With HSE06 hybrid DFT, we obtain for Ag3GeS4 (I-42m) a lowest zone-center optical phonon frequency (negative if imaginary) of 43.60 cm-1.
Calculations on Co7Cu (No. 225) with HSE06 hybrid DFT yield a lowest zone-center optical phonon frequency (negative if imaginary) of 114.3 cm-1.
Calculations on In6N2P3As (P3m1) with DFT (PBEsol) yield a lowest zone-center optical phonon frequency (negative if imaginary) of 27.80 cm-1.
With PET-OMat-S (machine-learned potential), we obtain for Nb8Ag (I4/mmm) (+0.5% biaxial strain in the (001) plane) a lowest zone-center optical phonon frequency (negative if imaginary) of 96.79 cm-1.
With r2SCAN meta-GGA, we obtain for Ti3Fe2Zn (P4/mmm) (at 5 GPa) a lowest zone-center optical phonon frequency (negative if imaginary) of 107.9 cm-1.
With DFT (PBEsol), we obtain for indium phosphide (InP) (No. 87) (at 1 gigapascals) a lowest zone-center optical phonon frequency (negative if imaginary) of 41.86 cm-1.
With HSE06 hybrid DFT, we obtain for Hf2Pd3Ag (P4mm) (+1% uniaxial strain along [001]) a lowest zone-center optical phonon frequency (negative if imaginary) of 76.66 cm-1.
With r2SCAN+rVV10, we obtain for Cl6RuZr (No. 157) a lowest zone-center optical phonon frequency (negative if imaginary) of 61.07 cm-1.